Simulation summary

According to RPA, on RPBE's structures, a (001) slab of CuPd4 in I4/mmm has an adsorption energy of H in the RPA of -0.44 eV, an adsorption energy of CO in the RPA of -1.46 eV and an adsorption energy of H less that of CO in the RPA of 1.03 eV.

At the r²SCAN level, Hg3MgS4 in P-43m shows a bulk modulus of 59 GPa.

According to r²SCAN, C2TmW in Pnma (remark: 4f moments left out) has a net moment of 0.0 μB/atom.

According to r²SCAN, the (111) surface of In8TiSi7O28 in Cm has a surface energy of 1.0 J/m2.

At the HSE06 level, Ge2O7Y2 in P21/c shows a calculated least direct gap of 5.79 eV.

According to r²SCAN+rVV10, CaZn2P2 in P-3m1 has a net moment of 0.0 μB/atom.

At the r²SCAN level, Li4CaP2 in R-3m shows an energy of formation of -1.0 eV/atom.

According to r²SCAN+rVV10, AuCeGa3 in I4mm has a volume of 20 Å³/atom.

According to derived from HSE06, and from the study of doping limits (r²SCAN, against HSE06's band edges), CaO6Sr5 in C2/m has a span between the two doping limits of 4.84 eV.

According to r²SCAN, CdIn2N4Si in I-42m has a volume of 14 Å³/atom.

According to r²SCAN+rVV10, AsCa3P in P21/c has a bulk modulus of 45 GPa.

According to r²SCAN, a (121) slab of Cu3Sn5Sr2 in Ibam has a work function of 3.1 eV.